amorphous-phase InGaZnO$_{4}$, hydroxyl's O at interstitial H (charge +1) by r²SCAN with a full core hole (remark: such values missed their lab check; a learned potential made the glass; some sites aren't minima in HSE06; some sites include a lasting rearrangement of the glass) => shift of the onset of the O K-edge absorption (relative to the same atom without the defect, mean over the 8 sites where it's bonded to 1 In, 1 Ga and 1 Zn) 1.91 eV, O K-edge onset shift relative to the same atom without the defect, averaged over the 4 sites bonded to 1 In and 1 Zn 1.30 eV, O K-edge onset shift relative to the same atom without the defect, averaged over the 11 sites bonded to 1 In and 2 Zn 1.91 eV, defect-induced shift of the O K-edge XANES centroid for the same atom (mean of 61 sites) 0.87 eV, O K-edge absorption centroid shift relative to the same atom without the defect, minimum over 61 sites 0.40 eV, maximum signed shift among 61 sites of the O K-edge NEXAFS centroid from that of the same atom in the defect-free cell 1.43 eV